YZr2Rh (P4mm) | MACE-MPA-0 (machine-learned potential) | K_0: 80 GPa
Al3B2As5 (Imm2) | DFT-PBEsol | K_0: 88 GPa
BiLi₃ (Immm) | PET-OMAD-S (machine-learned potential) | K_0: 28 GPa
CaCdCl₂O₂Pb (Cm) | DFT-PBEsol | K_0: 44 GPa